Simulation summary

Ta2Nb4Se15 (Cm) was studied in r2SCAN meta-GGA (remark: doubtful: the gap is so narrow that the bands may be inverted), where its hole mass (harmonic mean over directions) equals 1.130 m_e. Mg₂HgZnS₄ (Cm, monoclinic) was studied in PBE+D3, where its hole mass (harmonic mean over directions) equals 0.654 m_e. TlAlSiO₄ (P6₃, hexagonal) was studied in DFT (PBE), where its hole mass (harmonic mean over directions) equals 1.950 m_e. Within DFT (PBE), Sc₂InN₃ (Immm, orthorhombic) (-1.2% [100] uniaxial strain) (remark: doubtful) is found to have a hole mass (harmonic mean over directions) of 0.600 m_e. Pb₂CrMoO₈ (I-4m2, tetragonal) (in the unit cell of Ca₂CrMoO₈) was studied in r2SCAN meta-GGA (remark: doubtful), where its hole mass (harmonic mean over directions) equals 0.363 m_e. LaYAl2O6 (Imm2) was studied in DFT (PBE) (remark: doubtful), where its hole mass (harmonic mean over directions) equals 1.049 m_e. KLaSn₂O₆ (P4/mmm, tetragonal) (-1% [001] uniaxial strain) was studied in DFT (PBEsol) (remark: doubtful), where its hole mass (harmonic mean over directions) equals 2.029 m_e. zirconium orthogermanate (Cmmm, orthorhombic) was studied in r2SCAN meta-GGA, where its hole mass (harmonic mean over directions) equals 1.719 m_e. aluminium nitride was studied in r2SCAN+D4, where its hole mass (harmonic mean over directions) equals 0.684 m_e. Cd₂TiSnO₆ (R3, rhombohedral) was studied in DFT (PBEsol), where its hole mass (harmonic mean over directions) equals 1.243 m_e. ordered Al₀.₅Ga₀.₅Sb (P-4m2, tetragonal) was studied in DFT-LDA, where its hole mass (harmonic mean over directions) equals 0.104 m_e. Within DFT (PBEsol), BaSrZr₂O₆ (Fm-3m, cubic) (at p = 16 GPa) (remark: doubtful) is found to have a hole mass (harmonic mean over directions) of 1.153 m_e. GaB₂As₃ (Imm2, orthorhombic) (+1% (001) biaxial strain) was studied in r2SCAN meta-GGA, where its hole mass (harmonic mean over directions) equals 0.205 m_e, its energy relative to the unstrained cell equals 2.267 meV/atom and its mean in-plane stress, positive in tension equals 2.210 GPa. β-GaAlO₃ (+4.5% shear deformation between [001] and [010]) was studied in DFT-LDA, where its hole mass (harmonic mean over directions) equals 4.059 m_e, its energy relative to the unstrained cell equals 3.726 meV/atom and its shear stress equals 2.730 GPa. Within DFT (PBEsol), GaAlAsSb (R3m, rhombohedral) is found to have a hole mass (harmonic mean over directions) of 0.113 m_e. BaCaTi₂O₆ (Amm2, orthorhombic) was studied in DFT (PBEsol), where its hole mass (harmonic mean over directions) equals 1.310 m_e. Within DFT (PBE), Mg₂ScGa₃O₈ (Cm, monoclinic) (remark: doubtful) is found to have a hole mass (harmonic mean over directions) of 1.937 m_e. Within r2SCAN meta-GGA, HgMg5Te6 (Cm) is found to have a hole mass (harmonic mean over directions) of 0.395 m_e. Ga₅InN₆ (R3, rhombohedral) was studied in mBJ, where its hole mass (harmonic mean over directions) equals 0.535 m_e. Within DFT-LDA, Na₄HgP₂ (R-3m, rhombohedral) is found to have a hole mass (harmonic mean over directions) of 0.704 m_e. Within r2SCAN meta-GGA, NaTaSO₂ (P4/mmm, tetragonal) ((110) plane strained biaxially by +2%, remaining dimensions unchanged) (remark: doubtful) is found to have a hole mass (harmonic mean over directions) of 0.582 m_e. Pb₄HfZrSn₂O₁₂ (Amm2, orthorhombic) ((100) plane strained biaxially by +1%, remaining dimensions unchanged) was studied in DFT (PBEsol), where its hole mass (harmonic mean over directions) equals 0.649 m_e, its energy relative to the unstrained cell equals 2.753 meV/atom and its mean in-plane stress, positive in tension equals 3.067 GPa. ordered Ga₀.₅Al₁.₅O₃ (R-3, rhombohedral) was studied in DFT (PBEsol) (remark: doubtful), where its hole mass (harmonic mean over directions) equals 1.942 m_e. ZnPbSn₂O₆ (Cm, monoclinic) was studied in mBJ (remark: doubtful), where its hole mass (harmonic mean over directions) equals 4.259 m_e.